First-principles data

r2SCAN meta-GGA run on τ-V2Co21B6 finished: calculated energy band gap = 0.00 eV
rev-vdW-DF2 run on S1 Tl2 [P31m, no. 157] finished: ρ = 8.12 g/cm3, formation energy ΔEcp relative to the most competing phases = -79 meV/atom [measured: S1 Tl2 (R-3): density 8.39 g/cm³ (298 K)]
DFT (PBE) run on Cl4 K1 Tl1 [I41/a, no. 88] finished: total magnetic moment per atom = 0.00 Bohr magnetons per atom
r2SCAN meta-GGA run on Mn5As2Se2 [Cccm] finished: maximum local magnetic moment = 4.06 μ_B, μ0M = 0.00 T, energy gain of the FM state over the most stable alternative spin configuration = -426 meV per magnetic atom
DFT (PBE) run on Pt5 Sc2 Ti1 [P4/mmm, no. 123] finished: ρ = 14.13 g/cm3, formation energy ΔEcp relative to the most competing phases = 52 meV/atom, cohesion energy = 6.18 eV/atom, N(EF) = 0.64 per eV per atom
r2SCAN meta-GGA run on Au5 Li1 O8 [P-4m2, no. 115] finished: E_form = -0.32 eV/atom
DFT (PBE) run on ZrIrAs [Pnma], no spin finished: volume = 16.9 Å³ per atom
r2SCAN meta-GGA run on Bi1 Hg1 Sr1 [P-6m2, no. 187] finished: total magnetic moment per atom = 0.00 Bohr magnetons per atom
r2SCAN meta-GGA run on In3 Ti2 [P4/m, no. 83] finished: E_form = -0.20 eV/atom
vdW-DF-cx run on Ba1 Mg4 Sb2 Sn1 [R-3m, no. 166] finished: E_form = -0.59 eV/atom
DFT (PBE) run on Si3 Ti5 [P63/mcm, no. 193] finished: E_form = -0.77 eV/atom [measured: formation enthalpy -580 kJ/mol (298 K)]
DFT (PBE) run on B-Ta2O5 finished: ρ = 8.46 g/cm3, cohesion energy = 7.38 eV/atom [measured: Ta2O5 (phase not stated): density 8.2 g/cm³ (printed as specific gravity); Ta2O5 (rhombic): cohesive energy 7.1745 eV per atom (0 K)]
r2SCAN meta-GGA run on Au4 Lu2 Pr3 [P63/mcm, no. 193] finished: E_form = -0.72 eV/atom
r2SCAN meta-GGA run on Mn2O2F [Imma] finished: total magnetic moment per atom = 0.15 Bohr magnetons per atom
DFT (PBE) run on Be4O(SO4)3 [P-43m] finished: calculated energy band gap = 5.79 eV
r2SCAN meta-GGA run on Lu1 Os2 [Fd-3m, no. 227] finished: rigidity modulus = 40 GPa, Young's modulus = 113 GPa